DFT results

| Crystal | Symmetry | Functional | Result |
|---|---|---|---|
| Ba2CuAl | R3m | r2SCAN+rVV10 | net spin moment 0.1 μB per atom |
| MnCuAu5 | P4/mmm | r²SCAN | free-carrier plasma frequency 4.68 eV; v_F,rms 8.07 ×10⁵ m/s; interconnect figure of merit ρλ 19.6 ×10⁻¹⁶ Ω m²; ħω_p,min 3.25 eV; maximum Drude plasma frequency 5.25 eV; ρλ product along the best axis 15.8 ×10⁻¹⁶ Ω m² |
| Au₂In₃Sn | R3m | r²SCAN | ρλ figure of merit along the worst transport axis 13.2 ×10⁻¹⁶ Ω m² |
| C₁₃H₄F₅N | P1̄ | HSE | computed minimum direct band gap 2.57 eV; computed SOC-corrected band gap 2.57 eV |
| K₂Sr₃Br₈ | C2/m | r2SCAN+rVV10 | modulus of rigidity 4.3 GPa; tensile modulus 11.9 GPa; Poisson coefficient 0.36; ρ_calc 3.16 g/cm3; B 14.6 GPa; A^U 0.85 |
| LaY₂Au₂Zn₂Si₄ | Immm | r²SCAN | La 5d projected DOS at the Fermi level (states/eV per La atom) 0.70; La 4f projected DOS at the Fermi level (states/eV per La atom) 0.061; Y 4d projected DOS at the Fermi level (states/eV per Y atom) 0.61; Au 5d projected DOS at the Fermi level (states/eV per Au atom) 0.098; Zn 3d projected DOS at the Fermi level (states/eV per Zn atom) 0.015; Si 3p projected DOS at the Fermi level (states/eV per Si atom) 0.19 |
| Mn₄CuAlC₂ | P6̄m2 | r²SCAN | zz component of the Cu electric-field-gradient tensor in its principal axis system -5.24 ×10²¹ V/m²; EFG asymmetry parameter η at the Cu site 0.00; size of the Cu NMR quadrupolar coupling C_Q 27.9 MHz; highest-frequency Cu NQR line 13.9 MHz; zz component of the Al electric-field-gradient tensor in its principal axis system -2.55 ×10²¹ V/m²; EFG asymmetry parameter η at the Al site 0.00 |
| Sc5CoZn4 | P4/mmm | r²SCAN | m(Co) 1.43 μ_B |
| C₁₃H₁₃BrCuN₂O₂ | P1̄ | r2SCAN+rVV10 | shortest H–O distance 0.98 Å; shortest H–C distance 1.08 Å; shortest N–C distance 1.29 Å; shortest C–O distance 1.32 Å; shortest N–Cu distance 1.94 Å; shortest Cu–Br distance 2.34 Å |
| C₁₆H₁₆F₃NO₄ | P1̄ | r2SCAN+rVV10 | shortest C–H distance 1.08 Å; shortest C–O distance 1.21 Å; shortest C–F distance 1.34 Å; shortest C–N distance 1.37 Å; shortest C–C bond length 1.38 Å |
| CsTl₂In₃Br₆ | C2/m | r2SCAN+rVV10 | formation enthalpy -1.0 eV per atom |
| TaFe₄Sn | F4̄3m | r²SCAN | density of electronic states at ε_F 0.24 per eV per atom |
| TaNbVRu | P4mm | r²SCAN | reflectivity at 450 nm 55 %; reflectivity at 550 nm 53 %; reflectivity at 633 nm 57 %; reflectivity at 650 nm 58 % |
| La₂Mg₄IrPd | Amm2 | r²SCAN | hyperbolic spectral bandwidth Δ(ħω) 0.00 eV; avg. Im ε_inter for λ from 800 to 2500 nm 35 |
| Y₂NiRh₂ | Immm | r²SCAN | free-carrier plasma frequency 3.25 eV; v_F,rms 4.05 ×10⁵ m/s; interconnect figure of merit ρλ 20.3 ×10⁻¹⁶ Ω m²; ħω_p,min 2.72 eV; maximum Drude plasma frequency 3.95 eV; ρλ product along the best axis 14.8 ×10⁻¹⁶ Ω m² |
| Ag2Zn7 | Cmcm | r²SCAN | zz component of the Ag electric-field-gradient tensor in its principal axis system 1.11 ×10²¹ V/m²; EFG asymmetry parameter η at the Ag site 0.86 |
| NiTeO4 | Imma | r2SCAN+U+rVV10 shifted to the HSE06 gap | index of refraction along a at a wavelength of 589 nm 2.01; refractive index for 589 nm light polarised parallel to the b-axis 2.02; refractive index along the c axis at 589 nm 1.83 |
| Ba₂SbO₂Se₂ | I4/mmm | r²SCAN | free-carrier plasma frequency 2.16 eV; v_F,rms 5.16 ×10⁵ m/s; interconnect figure of merit ρλ 55.4 ×10⁻¹⁶ Ω m²; ħω_p,min 0.40 eV; maximum Drude plasma frequency 2.63 eV; ρλ product along the best axis 37.4 ×10⁻¹⁶ Ω m² |
| Ag6TaVSe8 | P-4m2 | r2SCAN+rVV10 shifted to the HSE06 gap | refractive index extrapolated to infinite wavelength 2.49; electronic dielectric constant 6.22; optical constant n at 589 nm 2.92; static electronic birefringence 0.000; optical anisotropy Δn (589 nm) 0.037; threshold energy for direct absorption of 1 per micrometer 1.95 eV |
| ScPuI₆ | C2/m | HSE | computed energy gap 2.4 eV |
| Ti₈FeZn₃ | P4/mmm | r²SCAN | σ_abs/V for a small spherical nanoparticle in water at λ = 400–700 nm 13 μm²/μm³; σ_abs/V for a small spherical nanoparticle in water at λ = 700–1350 nm 3.8 μm²/μm³ |
| ThCuPO | P4/nmm | r²SCAN | opaque-surface solar absorptance α_sol 62 %; luminous transmittance of a 10 nm thick film 30 %; hyperbolic spectral bandwidth Δ(ħω) 0.00 eV; avg. Im ε_inter for λ from 800 to 2500 nm 3.7 |
| NaBaFe₂F₉ | P2₁/c | HSE | max abs(m) in Fe atomic spheres 4.07 μ_B; max abs(m) in F atomic spheres 0.12 μ_B |
| Sc2Mg2Ti | I4/mmm | r²SCAN | average volume per atom 22 Å3/atom |